[r2SCAN] Cu2ZnGeTeSe3 in P1, #1: ΔE_mix vs. I-4 Cu2ZnGeTe4 and I-4 Cu2ZnGeSe4 = 12.83 meV atom⁻¹